Cu substituting for Al at the coincidence θ-CuAl2–TaN interface (Al-terminated CuAl2(001), N-terminated WC-type TaN(0001)) (one antisite atom per 1.08 nm², matched at 3:15 surface cells, rotated by 15°, TaN strained by 0.1% and -3.7%) was studied in DFT-PBEsol (remark: the same calculation in r2SCAN missed its lab check; an idealized interface, with no sites tried inside the TaN; the fracture surfaces are metastable; the conductor would break within itself first), where its per-antisite change in the ideal work of separation (Rice–Wang), CuAl2 fracture surface, negative if embrittling equals -0.66 eV.

Within r²SCAN ΔSCF on r²SCAN+rVV10 geometries, a C atom (in a molecule with no bond to the surface; bonded to H, 2 C and Hf; one of 8 alike) of intact adsorbed Hf(MeCp)2Me(OMe) on (0001) surface of β-Si3N4 with NH2 and NH coverages of 6.0 and 6.0 nm⁻² (coverage 0.67 per nm²) (remark: its lab check passed, but had no case like this) is found to have an EB(C 1s) (adsorbate-free surface E_vac = 0, calibrated to one experimental line) of 288.84 eV.

The reaction O(surface) + F2(g) → 2 F(surface) + 1/2 O2(g) on SrO-terminated (001) face of tetragonal SrTiO3, bare to begin with, after each of 2.5 O per nm² is replaced by 2 F (1.21 nm² cell) was studied in rev-vdW-DF2//r²SCAN+rVV10 (remark: not checked against measurements), where its mean ΔE_rxn from zero up to this coverage equals -5.46 eV.

Within DFT-HSE06, a C_{Al} center in alpha-Al2O3 (R-3c) (net spin 0 μB at charge -1 and 1 μB at charge -2, in a metastable form at charge -1) (remark: it has rearranged away from the named sites; one charge is never the lowest (negative U)) is found to have a double acceptor level (-/2-) above Ev of 5.64 eV and a double acceptor level (-/2-) below Ec of 2.47 eV.

Within DFT-r2SCAN, ZnSe (F-43m) (in shear on (111) along [1-10], other stresses relaxed) is found to have a true shear stress τ at γ = 42% of 5.08 GPa and a true shear stress τ at γ = 45.5% of 4.71 GPa.

non-polar orthorhombic HfO2 (space group Pbcn) doped with 6.25 cat.% Ti (clamped to the polar phase's (001) plane at 0% biaxial strain, in its own lowest orientation, one quasi-random Hf30Ti2O64 cell) was studied in DFT-PBEsol (remark: not checked against measurements), where its theoretical band gap Eg (counting any defect levels) equals 3.39 eV.

Within G0W0@ωB97X-D3(BJ)//ωB97X-D3(BJ), gaseous Si(OH)(OtBu)2 (name: bis(tert-butoxo)(hydroxo)silicon) (remark: not checked against measurements) is found to have an ionisation energy of occupied level 25, counted from the highest, degenerate levels grouped of 31.3 eV.

An O atom (bonded to 1 In and 2 Ga; 2.66 Å from the defect) at an O vacancy (charge +2; the missing O was bonded to 3 Ga; nearest metals Ga at 2.1 Å, Ga at 2.4 Å, Ga at 2.5 Å, In at 3.2 Å and Ga at 3.3 Å) in a-InGaO (In:Ga = 1:2) was studied in HSE06 on r²SCAN geometries (remark: such values missed their lab check; a learned potential made the glass), where its oxygen-17 quadrupolar coupling C_Q equals 5.65 MHz.

Within DFT-r2SCAN, the Sc_{Hf}–H_{i} pair in HfO2 (Pca2_1) (charge 0, C1 symmetry, local vibrational mode: the 2nd highest of 3, a bend or wag of H across its bond to O) is found to have a vibrational frequency in the harmonic approximation of 893 cm^-1 and an ω_harm (¹⁶O→¹⁸O, one O at 0.97 Å from defect H) of 891 cm^-1.

The recoil ejection of MoF3 from the surface of surface obtained by adding 15.2 F atoms per nm² to bare Mo(100) (kick along the outward normal to the group MoF3 as a whole with ligands that it shared with its neighbours, which has 9 Mo-Mo and 3 F-Mo bonds to the surface and whose Mo lies 1.35 Å below the highest atom, 0.79 nm² cell at 0 K) was studied in DFT-r2SCAN, where its mean length of its Mo-Mo bonds to the surface before the kick equals 2.96 Å, its mean length of its F-Mo bonds to the surface before the kick equals 2.08 Å, its ⟨d(Mo-F)⟩ within the group before the kick equals 2.09 Å, its pre-recoil total Bader charge of the fragment equals -0.94 e, its initial Bader charge of the Mo recoil atom equals 0.89 e and its average net atomic charge (Bader) per Mo atom bonded to it before the recoil is applied equals 0.39 e.

Within harmonic transition-state theory on optB88-vdW//rev-vdW-DF2, (CH3)2NNH2(ads) → N(CH3)2(ads) + NH2(ads) on Ru(0001) at a p-cymene precoverage of 0.6 nm⁻² (1.59 nm² cell, cymene: p-cymene) (remark: the same calculation in rev-vdW-DF2 missed its lab check on clean surfaces' barriers; may be too fast, as any rise to the separated fragments isn't counted) is found to have a log10 kf(200 °C) in s⁻¹ of 11.0, a log10 kf(300 °C) in s⁻¹ of 11.4 and a log10 kf(400 °C) in s⁻¹ of 11.7.

Co/Si-terminated CoSi(100) with N in a subsurface interstitial position (the most weakly bound atom of an adsorbed layer of 10.3 N atoms/nm² (8 per cell), with the others left on the surface, most stable site 2.15 to 4.3 Å deep) was studied in rev-vdW-DF2 (remark: a whole plane shifted sideways, so it may depend on the slab's size; metastable, as a structure with a displaced host atom lies over 1 eV lower), where its frozen-host frequency of the lowest-lying of the three vibrational modes of the nitrogen atom equals 429 cm^-1, its wavenumber ν̃ of the second highest of three localised nitrogen vibrations in a static lattice equals 535 cm^-1 and its frozen-host frequency of the hardest of the three vibrational modes of the nitrogen atom equals 667 cm^-1.

Rh diffusion via vacancies in W (Im-3m) (on W's site, paired with a vacancy of W) was studied in RPBE on r²SCAN geometries (remark: not checked against measurements), where its 3D migration barrier equals 1.64 eV, its peak energy of the highest impurity–vacancy exchange step, measured from the most strongly bound impurity–vacancy pair equals 1.01 eV and its binding energy of the solute–vacancy pair (positive values mean binding) equals 0.59 eV.

Within r²SCAN on HSE06 geometries, the v_{O}–v_{Si} pair in zircon-type O4SiZr (charge -3, spin 1/2, about Cs symmetry, nucleus: O with 1 Si at 1.62 Å and 2 Zr at 2.15 to 2.25 Å, 2.15 Å from the atom with the most spin) is found to have a quadrupolar coupling constant χ of oxygen-17 of -2.56 MHz and an integrated spin magnetization in the atom's Voronoi volume of 0.018 electrons.

Ag diffusion via vacancies in SiTi (Pnma) (on Si's site, paired with a vacancy of Si, axes b < c < a) was studied in RPBE on r²SCAN geometries (remark: the same calculation in r2SCAN missed its lab check; an upper bound), where its Q at fixed vacancy concentration equals 2.75 eV.

An O atom (bonded to 1 In, 1 Ga and 2 Zn at 1.82 to 2.26 Å) in amorphous mixed oxide of indium, gallium and zinc in the atomic proportions 1:1:2 (defect-free, quenched sample 8) was studied in DFT-r2SCAN (remark: such values missed their lab check; a learned potential made the glass), where its oxygen-17 quadrupolar coupling C_Q equals 4.64 MHz and its EFG asymmetry parameter η equals 0.38.

Within G0W0@ωB97X-D3(BJ)//ωB97X-D3(BJ), gaseous ZnMe(OH) (name: hydroxo(methyl)zinc) (remark: not checked against measurements) is found to have an ionisation energy of occupied level 8, counted from the highest, degenerate levels grouped of 17.7 eV, an ionisation energy of occupied level 9, counted from the highest, degenerate levels grouped of 22.2 eV and an ionisation energy of occupied level 10, counted from the highest, degenerate levels grouped of 29.5 eV.

the aqueous oxidation of the Si-Si bond of Si(NH2)3-SiH3 (a cluster model of silicon-rich nitride) by HO2⁻ (3 further explicit waters, etchant at 1 mol/L, multistep oxidation) was studied in LC-ωPBE-D3(BJ)/SMD//B3LYP-D4 (remark: this method missed its lab check), where its relative Gibbs energy of the pre-reactive complex (25 °C, separated reactants as zero) equals 19.9 kJ mol⁻¹, its free energy of the Si–O bond-forming transition state TS1 relative to the isolated reactants at 25 °C equals 41.9 kJ mol⁻¹, its Gibbs energy of the addition intermediate at 25 °C measured from the isolated reactants equals 29.0 kJ mol⁻¹, its Gibbs free energy of TS2 (Si–O bond formation, Si–Si and O–O bond cleavage) relative to the separated reactants at 25 °C equals 50.2 kJ mol⁻¹ and its ΔG(separated reactants → product complex) at 25 °C equals -532.7 kJ mol⁻¹.

An ordered monolayer of the thiol C8H18S (R-SH → RS* + ½ H2, R = octyl) on pristine Cu(110) was studied in r²SCAN+rVV10 on rev-vdW-DF2 geometries (remark: this kind of calculation missed its lab check; without the metal adatoms that real thiolates bind), where its surface coverage that minimizes the energy per molecule (out of 3.72, 4.46 and 5.58) equals 4.46 molecules/nm².

The Ti_{Mg}–v_{O} pair in rock-salt MgO (charge +1, spin 1/2, about C2v symmetry, nucleus: O with 5 Mg at 2.11 to 2.12 Å and 1 Ti at 2.13 Å, 2.13 Å from the atom with the most spin) was studied in r²SCAN on HSE06 geometries (remark: in a test radical the isotropic part was over 25% off the all-electron value), where its isotropic hyperfine interaction with the oxygen-17 nucleus equals -5.48 MHz and its anisotropic ¹⁷O hyperfine coupling constant b (A∥ = a + 2b) equals -2.90 MHz.

the surface reaction NH_ad → H_ad + N_ad on Rh(211) in the presence of 9.4 coadsorbed NH per nm² (1.07 nm² cell) was studied in RPBE//rev-vdW-DF2 (remark: not checked against measurements; the layer rearranges into a higher form than its reference, and a lower one may exist), where its energy of reaction with all species adsorbed separately equals 0.37 eV.

Within ωB97M-V//ωB97X-D3(BJ), the gas-phase dissociative electron attachment e⁻ + As(NHMe)3 → As(NHMe)2 + NHMe⁻ (remark: not checked against measurements) is found to have a thermodynamic threshold energy at 0 K of 2.36 eV.

The band of the symmetric C-H stretch of CH3 bonded to Ga (2 modes per cell) at the reacting site after the step O-SiMe3* + GaMe3 → O-GaMe2* + SiMe4 (earlier: SiMe3(NMe2) binds at O-H and loses NMe2 as HNMe2) on hydroxylated (101) face of α-cristobalite SiO2 with 4.9 OH nm⁻² present as single silanols (1.6 nm² cell) was studied in r²SCAN+rVV10 (remark: not checked against measurements; the product may have lower forms), where its infrared band strength per cell for out-of-plane polarisation equals 3.0 km/mol.

Within DFT-r2SCAN, a P substitutional on C next to a vanadium substitutional on Si in 4H-CSi (4H polytype, charge +2, C3v symmetry, atom: the defect's P, with 3 Si and 1 V as neighbours) is found to have an Einstein wavenumber ν̃_E in the stiffest direction with the remaining atoms held fixed of 447 cm^-1, an Einstein wavenumber along the intermediate principal axis (all other atoms fixed) of 445 cm^-1 and an Einstein-oscillator wavenumber ν̃_E for one atom vibrating along its axis of smallest force constant in an otherwise rigid lattice of 421 cm^-1.